Calculated properties

Calculations on the (111) surface of Co3Ni (Pm-3m) (8.0 Å film) with LDA yield a net magnetization of 1.38 μB/atom.

Calculations on the (11-20) surface of RbGdO2 (R-3m) (3.5 Å film) with r2SCAN yield a net magnetization of 1.75 μB/atom.

With r²SCAN+rVV10, we obtain for the (100) surface of Fe7Ir (I4/mmm) (10.1 Å film) a net magnetization of 2.57 μB/atom.

Calculations on the (001) facet of V₂Se₃ (P1̄, triclinic) (7.8 Å thick) with HSEsol (remark: not the ground state) yield a net magnetization of 0.80 μB/atom.

With MVS, we obtain for the (001) facet of In₂VO₅ (Cmcm, orthorhombic) (15.4 Å thick) a net magnetization of 0.12 μB/atom.

With HSE06, we obtain for the (001) facet of YFe₄Sn₆ (I4̄2m, tetragonal) (4.7 Å thick) a net magnetization of 1.18 μB/atom.

Calculations on VPdTe₄ (Cm, monoclinic) with rVV10 yield a net magnetization of 0.16 μB/atom.

Calculations on a sheet of Mo2VSe5Te (Cm) (2 layers) with r2SCAN yield a net magnetization of 0.10 μB/atom.